Simulation summary

Task: estimate the r²SCAN molecular dynamics result for one impact of a neutral 50 eV Ar atom on slab of Si0.5Ge0.5(100)-(2×1) with one Cl at each end of every surface dimer (θin = 0°, aimed 0.1 Å from the topmost atom, here Cl, along a line 0.10 Å from Cl 2.0 Å above the top and 0.75 Å from Ge in the top level, surface at 0 K) (remark: one trajectory, not a mean).
Answer: distance of closest approach between the projectile and any Cl atom 1.33 angstrom, distance of closest approach between the projectile and any Ge atom 3.13 angstrom, maximum recoil energy of any Si target atom 8.75 eV, maximum recoil energy of any Ge target atom 27.54 eV and maximum recoil energy of any Cl target atom 27.55 eV